DFT results

α-cristobalite SiO2(101) with 2.4 OSiMe3 and 2.4 OH per nm², band of the bend of OH bonded to Si (mixed with the rock of CH3 bonded to Si; 2 modes per cell), 1.6 nm² cell by GGA-PBEsol (remark: not checked against measurements; one of several forms of this termination; less sure, as it couples to atoms that were held; rough, from few k-points) => total in-plane IR intensity per cell (both components added) 120 km/mol